First-principles data

[r²SCAN] trigonal LaHfSbO6 (space group P-31c), calculated at 600 K: lattice thermal conductivity = 3.0 W/(m K), isotopically pure lattice thermal conductivity = 3.0 W/(m K), lattice thermal conductivity in 100 nm grains = 2.4 W/(m K), lattice thermal diffusivity = 1.1 mm²/s, isochoric heat capacity = 2.67 MJ/(m³ K), heat capacity weighted anharmonic linewidth percent of frequency = 3.1
[r2SCAN+U] monoclinic Co2TeO3 (space group C2/c), calculated at 300 K: lattice thermal conductivity = 4.6 W/(m K), isotopically pure lattice thermal conductivity = 4.6 W/(m K), lattice thermal conductivity in 100 nm grains = 3.0 W/(m K), lattice thermal diffusivity = 1.9 mm²/s, isochoric heat capacity = 2.43 MJ/(m³ K), heat capacity weighted anharmonic linewidth percent of frequency = 2.7
[r²SCAN] trigonal AgTaTeO6 (space group P-31c), calculated at 300 K: lattice thermal conductivity (a) = 3.0 W/(m K), lattice thermal conductivity (b) = 3.0 W/(m K), lattice thermal conductivity (c) = 0.77 W/(m K)
[r²SCAN] rock-salt manganese mononitride (space group Fm-3m), calculated at 600 K (remark: metallic, and in good metals electrons carry most of the heat; the lattice part leaves out scattering by electrons, so may be too high): lattice thermal conductivity = 12 W/(m K), isotopically pure lattice thermal conductivity = 12 W/(m K), lattice thermal conductivity in 100 nm grains = 8.9 W/(m K), lattice thermal diffusivity = 2.8 mm²/s, isochoric heat capacity = 4.27 MJ/(m³ K), heat capacity weighted anharmonic linewidth percent of frequency = 3.3
[r²SCAN] Li2BeSiO4 (space group C2221), at 600 K: lattice thermal conductivity = 7.2 W/(m K), isotopically pure lattice thermal conductivity = 7.2 W/(m K), lattice thermal conductivity in 100 nm grains = 5.4 W/(m K), lattice thermal diffusivity = 1.8 mm²/s, isochoric heat capacity = 3.97 MJ/(m³ K), heat capacity weighted anharmonic linewidth percent of frequency = 4.2
[r²SCAN] GdCuO2 (space group P63/mmc), at 600 K: lattice thermal conductivity (a) = 6.7 W/(m K), lattice thermal conductivity (b) = 6.7 W/(m K), lattice thermal conductivity (c) = 7.8 W/(m K)
[r²SCAN] trigonal AgAsTeO6 (space group P-31c), calculated at 600 K: lattice thermal conductivity (a) = 3.0 W/(m K), lattice thermal conductivity (b) = 3.0 W/(m K), lattice thermal conductivity (c) = 0.62 W/(m K)
[r2SCAN+rVV10] SrCaMgAs2 (space group Cmc21), at 300 K: lattice thermal conductivity = 2.9 W/(m K), isotopically pure lattice thermal conductivity = 2.9 W/(m K), lattice thermal conductivity in 100 nm grains = 2.1 W/(m K), lattice thermal diffusivity = 1.9 mm²/s, isochoric heat capacity = 1.49 MJ/(m³ K), heat capacity weighted anharmonic linewidth percent of frequency = 1.4
[r²SCAN] tetragonal BaCdAsF (space group P4/nmm), calculated at 300 K: lattice thermal conductivity (a) = 3.6 W/(m K), lattice thermal conductivity (b) = 3.6 W/(m K), lattice thermal conductivity (c) = 2.2 W/(m K)
[r²SCAN] orthorhombic Zn2SiO5 (space group Imm2), calculated at 300 K: lattice thermal conductivity = 6.9 W/(m K), isotopically pure lattice thermal conductivity = 7.0 W/(m K), lattice thermal conductivity in 100 nm grains = 3.6 W/(m K), lattice thermal diffusivity = 3.2 mm²/s, isochoric heat capacity = 2.15 MJ/(m³ K), heat capacity weighted anharmonic linewidth percent of frequency = 2.2
[r2SCAN+rVV10] A7 phosphorus (space group R-3m), calculated at 600 K (remark: metallic, and in good metals electrons carry most of the heat; by r2SCAN, their part is 19 W/(m K) at 300 K; the lattice part leaves out scattering by electrons, so may be too high): lattice thermal conductivity (a) = 15 W/(m K), lattice thermal conductivity (b) = 15 W/(m K), lattice thermal conductivity (c) = 4.8 W/(m K)
[r²SCAN] monoclinic Ba3Al10GeO20 (space group C2/m), calculated at 600 K: lattice thermal conductivity (a) = 3.0 W/(m K), lattice thermal conductivity (b) = 2.5 W/(m K), lattice thermal conductivity (c) = 3.4 W/(m K)
[r2SCAN+U] NiPdGaF6 (space group C2/c), at 300 K: lattice thermal conductivity = 3.1 W/(m K), isotopically pure lattice thermal conductivity = 3.1 W/(m K), lattice thermal conductivity in 100 nm grains = 2.4 W/(m K), lattice thermal diffusivity = 1.2 mm²/s, isochoric heat capacity = 2.63 MJ/(m³ K), heat capacity weighted anharmonic linewidth percent of frequency = 2.3
[r²SCAN] monoclinic OsSbSe (space group P21/c), calculated at 600 K: lattice thermal conductivity (a) = 10 W/(m K), lattice thermal conductivity (b) = 9.3 W/(m K), lattice thermal conductivity (c) = 10 W/(m K)
[r2SCAN+U] monoclinic vanadyl selenite (VO(SeO3)) (space group P21/c), calculated at 300 K: lattice thermal conductivity = 3.6 W/(m K), isotopically pure lattice thermal conductivity = 3.6 W/(m K), lattice thermal conductivity in 100 nm grains = 2.7 W/(m K), lattice thermal diffusivity = 1.5 mm²/s, isochoric heat capacity = 2.35 MJ/(m³ K), heat capacity weighted anharmonic linewidth percent of frequency = 2.3
[r²SCAN] MgGa2SnN4 (space group I-42m), at 600 K: lattice thermal conductivity = 30 W/(m K), isotopically pure lattice thermal conductivity = 31 W/(m K), lattice thermal conductivity in 100 nm grains = 13 W/(m K), lattice thermal diffusivity = 9.9 mm²/s, isochoric heat capacity = 3.00 MJ/(m³ K), heat capacity weighted anharmonic linewidth percent of frequency = 0.99